Compound  Space group  Case  Theory  Remark  Isotropic part of the ²⁹Si hyperfine tensor [MHz]  Anisotropic part b of the silicon-29 hyperfine interaction (where A∥ = a + 2b) [MHz]
Si  -  (Al_Si–Feᵢ) defect complex, charge +1, spin 2, about Cs symmetry, nucleus: Si with 4 Si at 2.36 to 2.40 Å and 1 Fe at 2.90 Å, 2.9 Å from the atom with the most spin, mean of 2 alike  DD-PBE0 on HSE06 geometries  the isotropic part lacks core polarization  -5.61  -0.49
4H-SiC  P63mc  interstitial N next to interstitial O, 4H polytype, charge +2, spin 1/2, about Cs symmetry, nucleus: Si with 1 N at 1.68 Å, 1 O at 1.74 Å and 2 C at 1.77 Å, 1.68 Å from the atom with the most spin  DD-PBE0 on HSE06 geometries  the isotropic part lacks core polarization  17.3  -0.43
beta-Si3N4  P63/m  Al on Si's site, charge 0, spin 1/2, about Cs symmetry, nucleus: Si with 4 N at 1.72 to 1.77 Å, 1.77 Å from the atom with the most spin, mean of 2 alike  DD-PBE0 on HSE06 geometries  the isotropic part lacks core polarization  25.0  0.20